According to vdW-DF-cx, Bi on the S site (site 2 of 3) in TiS3 (titanium sulfide) (P2_1/m, #11) (1-in-24 replacement) has a total spin magnetic moment of the cell of 0.917 μ_B and a largest atomic spin magnetic moment of 0.224 μ_B. According to PBEsol, neutral antisite Au on the Rh sublattice in intermetallic YRhAu2 (I4/mmm, #139) (36-atom simulation cell) has a density of states N(E) averaged over approximately EF ± 0.4 eV of 0.293 states/eV per atom. According to rVV10, CoTeBr (C2/m, #12) (remark: doubtful) has a CBM effective mass of 0.52 mₑ. According to r2SCAN+D3(BJ), the intermetallic RhAl3(11-20) surface (P6_3/mmc, #194) (film thickness 8.5 Å) has a density of states N(E) averaged over approximately EF ± 0.2 eV of 0.280 states/eV per atom. At the r2SCAN+rVV10 level, the (111) surface of Na2PdH6 (Fm-3m) (12.5 Å film) shows an ionization potential (IP) of 5.92 eV. At the HSE06 level, a (110)-oriented film of ordered NbW0.5Mo0.5 (roughly 9 Å in thickness, outermost Mo sites occupied by Ta) shows a density of states N(E) averaged over approximately EF ± 0.2 eV of 0.651 states/eV per atom. According to r2SCAN+rVV10, Pb on the Mg site (4-fold site) in beta′-Mg9Si5 (1-in-18 replacement) has a substitution energy E_sub of 1.57 eV. According to PBEsol, a neutral vacancy on the Au sublattice in intermetallic Au2Cu2Sn (P4/mbm, #127) (30-atom simulation cell) has a density of states N(E) averaged over approximately EF ± 0.4 eV of 0.283 states/eV per atom. At the HSE06 level, LaLuO2Te (I4mm, #107) shows a calculated energy band gap of 2.07 eV. According to optPBE-vdW, Cl substituting for Te (3-fold site) in a sheet of As2Te3 (4.76% Cl) (remark: doubtful) has a vacuum work function of 4.50 eV. At the r2SCAN level, the (1 0 0) surface of SrPdAgSi2 (strontium palladium silver silicide) (I-4m2, #119) (film thickness 8.7 Å) shows a surface energy γ of 1.04 J/m^2. According to HSE06, Cu2CaSiTe4 (Fmm2, #42) has a cell length a of 9.287 angstrom, a b of 9.287 angstrom, a c-axis length of 11.06 angstrom, a mass density of 4.913 g/cm³, a mean nearest-neighbour (NN) spacing of 2.618 angstrom and an average distance from Ca to its 4 nearest neighbors of 3.077 angstrom.